Q: What does HSE06 give for Fe substituting for In (Fe_{In}) in cubic In2O3 (S6-symmetric In site, charge +2, 3 unpaired electrons)?
A: The separation between the iron atom and each of its 6 nearest oxygen atoms is 1.92 Å and the k_stretch(Fe–O) for the 6 nearest O atoms is 3.2 eV/Å².